DFT results

At the DFT (r2SCAN) level, tetragonal Pr2MgSi2 in P4/mbm shows a cell volume per atom of 24 Å³ per atom.
At the r2SCANh level, CaMg12Zn23O36 in Cm shows a cell volume per atom of 12 Å³ per atom.